the (101) La27MgIr17 surface in P1, #1 was studied in r2SCAN, where its surface formation energy equals 0.78 J m⁻². Within r2SCAN+rVV10, Er2CuAl in Fm-3m is found to have a theoretical density of 8.26 g cm⁻³, a signed distance to the hull of all other phases (positive above) of 68 meV/atom and a density of states at the Fermi level of 0.62 per eV per atom. Within r2SCAN, xenotime-type dysprosium orthoarsenate is found to have a theoretical density of 6.38 g cm⁻³ and a signed distance to the hull of all other phases (positive above) of -237 meV/atom. Hf4C3N in R-3m was studied in PBEsol, where its bulk modulus K equals 255 GPa. neodymium orthotantalate in C2/c, #15 was studied in DD-RSH-CAM (remark: 4f levels left out), where its calculated energy band gap equals 6.93 eV. Within r2SCAN, the (21-30) surface of Hf2RuAl3 in P63/mmc is found to have a surface formation energy of 2.02 J m⁻². Within r2SCAN, TaCu3 in Pmmn, #59 is found to have a formation energy of 0.10 eV per atom. Within r2SCAN, Ti6Ni16Si7 G-phase is found to have a magnetic moment per atom of 0.00 μ_B/atom. Within r2SCAN, HfIrZn in Pnma, #62 is found to have a magnetic moment per atom of 0.00 μ_B/atom. the (221) Fe5Ni3 surface in Cmmm, #65 was studied in RPBE, where its Ead of H using RPBE equals -0.51 eV, its DFT-RPBE OH adsorption energy equals -0.60 eV and its ΔE(*H) − ΔE(*OH) (GGA-RPBE) equals 0.08 eV. Within optB86b-vdW, InSbSe in R-3m, #166 is found to have a mean atomic volume of 31.9 A^3/atom. Na3Ba7Ir2 in Cmmm was studied in r2SCAN, where its theoretical density equals 4.00 g cm⁻³, its signed distance to the hull of all other phases (positive above) equals 8 meV/atom, its cohesive energy Ec equals 2.80 eV per atom and its density of states at the Fermi level equals 0.75 per eV per atom.